Simulation summary

N(CH3)3 adsorbed on W(110) was studied in rev-vdW-DF2, where its shortest N–W bond length between adsorbate and surface equals 2.42 Å and its adsorbate C–N bond length equals 1.49 Å.